DFT results

Ir(001) on Zr-ended SrZrO3(010) (orthorhombic perovskite structure) / r²SCAN+rVV10 / film–substrate separation 2.07 Å
Au(111) on top of anatase-structured TiO2(101) / r²SCAN+rVV10 / film–substrate separation 2.33 Å
Ni(001) on top of Si-terminated La2SiO5(010) / r²SCAN+rVV10 / film–substrate separation 1.57 Å
Ga(010) on top of Y2O3(110) / r²SCAN+rVV10 / film–substrate separation 1.96 Å
Pt(111) on top of BaSO4(001) / r²SCAN+rVV10 / film–substrate separation 2.27 Å
Tl(0001) on K-ended KMgF3(001) (cubic perovskite structure) / r²SCAN+rVV10 / film–substrate separation 3.28 Å
Ag(111) on top of NaTaO3(010) / r²SCAN+rVV10 / film–substrate separation 2.51 Å
TiN(001) on top of LaOBr(001) / r²SCAN+rVV10 / film–substrate separation 3.15 Å
Ag(001) on top of YTaO4(010) / r²SCAN+rVV10 / film–substrate separation 2.32 Å
Au(111) on top of SrHfO3(001) / r²SCAN+rVV10 / film–substrate separation 2.22 Å
Au(111) on BiOCl(001) (matlockite structure) / r²SCAN+rVV10 / film–substrate separation 3.10 Å
Zn(0001) on top of polar orthorhombic hafnia-structured HfO2(210) / r²SCAN+rVV10 / film–substrate separation 2.16 Å
Bi(0001) on Ga2O3(100) (β-gallia structure) / r²SCAN+rVV10 / film–substrate separation 3.01 Å
AgMg(110) on top of LaOBr(001) / r²SCAN+rVV10 / film–substrate separation 3.25 Å
Ir(111) on SiO2(101) (α-cristobalite structure) / r²SCAN+rVV10 / film–substrate separation 2.41 Å
Ag(111) on Na2O(111) (antifluorite structure) / r²SCAN+rVV10 / film–substrate separation 2.88 Å